[DFT (r2SCAN)] MgAgGa14 in P4/mmm: nearest neighbours (Ag–Ga) = 2.91 Å, nearest neighbours (Ga–Ga) = 2.91 Å, nearest neighbours (Mg–Ga) = 2.93 Å
[DFT (r2SCAN)] orthorhombic Mn14CoRu in Cmmm, no. 65: nearest neighbours (Mn–Co) = 2.54 Å, nearest neighbours (Mn–Mn) = 2.58 Å, nearest neighbours (Mn–Ru) = 2.63 Å
[DFT (r2SCAN)] Ba3Ga2Al4 in C2/m: nearest neighbours (Al–Al) = 2.59 Å, nearest neighbours (Ga–Al) = 2.61 Å, nearest neighbours (Ba–Ba) = 3.45 Å, nearest neighbours (Ba–Al) = 3.48 Å
[r²SCAN+rVV10] trigonal CsBiSnI6 in P312, no. 149: nearest neighbours (Bi–I) = 3.09 Å, nearest neighbours (Sn–I) = 3.17 Å, nearest neighbours (Cs–I) = 3.75 Å